Calculated properties

compound & space group & system & method & relative weight of the Wigner coherence term in κ_lat at 300 K (BTE with an ML interatomic potential) [%] & 4ph share of the total scattering rate of heat-carrying phonons at 300 K (phonon BTE with an ML potential) [%] & phonon mean free path at 50% cumulative lattice thermal conductivity at 300 K (BTE, machine-learning potential) [nm] & 300 K lattice thermal conductivity (LTC) along a from the Peierls–Boltzmann equation using a machine-learned potential [W/m·K] & κ_lat along the b axis at 300 K from the phonon Boltzmann equation with a machine-learned potential [W/m·K] & lattice thermal conductivity κ_L in the c direction at 300 K from the phonon BTE with a machine learning interatomic potential [W/m·K] \\
\hline
Cu2SeO4 & P2_13, No. 198 & temperature: 300 & Boltzmann equation in PET-OMat, on a structure that the potential relaxed and DFT didn't & 39.85 & 13.4 & 15.3 & 0.97 & 0.97 & 0.97 \\